Simulation summary

formula, case, method, remark, result
clean (-111) surface of monoclinic ZrO₂, "ordered monolayer of the carboxylic acid C13H10O2 (R-COOH → RCOO* + H*, R = biphenyl-4-yl, H* on a surface anion), grafting density 2.25 molecules/nm², 1 per simulation cell", r²SCAN+rVV10 on rev-vdW-DF2 geometries, this kind of calculation missed its lab check; such changes were mostly too negative, coating-induced vacuum level shift without band bending -1.09 eV
"aluminum (110) (clean starting surface, added chlorine coverage 1.1 nm⁻²)", "recoil ejection of AlCl from the surface, kick along the outward normal to the group fragment of 1 Al and 1 Cl as a whole, which has 7 Al-Al bonds to the surface and whose Al lies 2.15 Å below the highest atom, 0.90 nm² cell at 0 K", PBEsol on r²SCAN geometries, the same calculation in r2SCAN missed its lab check on differences between elements' cohesive energies, frozen-atom removal energy (to take neutral fragment of 1 Al and 1 Cl far away with every atom frozen) 2.49 eV
"thermal ALD of MoSi2 on Mo/Si-terminated tetragonal MoSi2(110) from Mo((CH3)3CN)2(N(CH3)2)2, then SiH3CH3", "doses: 10 Pa for 2 s then 100 Pa for 10 s, with 5 s purges", a mean-field microkinetic model on optB88-vdW//rev-vdW-DF2 (worse than guessing on published processes), "this model missed its lab check; growth from the precursor alone may be false; the model has no sink for the precursor's carbon, so any that stays limits growth; no growth of MoSi2, with solid C favoured; that may be false, as this functional puts deposition too far uphill", "net GPC (Mo, 400 °C) 0.00 atoms/nm²; net GPC (Si, 400 °C) 0.00 atoms/nm²"
clean Si(111)-2×2 with adatoms, "band of the antisymmetric Si-Cl stretch of Cl bonded to Si (one mode per cell) at the reacting site after the step SiH2Cl2(g) → SiHCl2* + H* (at an adatom and the nearest rest atom (bare Si and bare Si)), 1.5 nm² cell", r²SCAN+rVV10, the product may have lower forms, harmonic vibrational frequency 562 1/cm